| Crystal | Space group | Theory | Remark | Undoped conductivity over relaxation time (a, 300 K) [×10¹⁸ per Ω m s] | Undoped conductivity over relaxation time (a, 600 K) [×10¹⁸ per Ω m s] | Undoped conductivity over relaxation time (a, 900 K) [×10¹⁸ per Ω m s] | Undoped conductivity over relaxation time (c, 300 K) [×10¹⁸ per Ω m s] | Undoped conductivity over relaxation time (c, 600 K) [×10¹⁸ per Ω m s] | Undoped conductivity over relaxation time (c, 900 K) [×10¹⁸ per Ω m s] |
|---|---|---|---|---|---|---|---|---|---|
| tetragonal Hg2SeS | I-42d | r2SCAN with spin–orbit coupling | The undoped crystal's own electrons and holes change the coefficient by 10 μV/K or more up to 10¹⁹ per cm³ at 300 K, up to 10²⁰ at 600 K and up to 10²⁰ at 900 K, and the second set's often at heavier doping and lower temperature too. Those values, of which some even have their sign reversed, hang on the gap, and on giving electrons and holes the same relaxation time. r2SCAN can close a real gap. HSE06 gives these bands a gap of 0.01 eV | 0.86 | 2.3 | 4.1 | 0.95 | 2.4 | 4.2 |